formula & system & functional & remark & distance from the Cl solute to the nearest Si atom [Å] & distance from the Cl solute to the nearest Co atom [Å] & distance from the Cl solute to the nearest Ru atom [Å] & net atomic charge of the Cl solute (Bader) [e] & Cl solute Voronoi volume [Å^3] \\
\hline
Cl_Co at the CSL interface between B20-type CoSi(001) and Ru(0001) & ground-state site, 1 solute atom / 0.96 nm², 5:15 surface-cell match, in-plane rotation 11.6°, strain in Ru 2.5% and -1.4% & r²SCAN & an idealized interface, with no sites tried inside the Ru; r2SCAN probably overstates its magnetism; may not be fully relaxed; the host has moments that may be an artifact; the interface was relaxed in a higher electronic state & 2.12 & 2.17 & 2.23 & -0.80 & 13.7 \\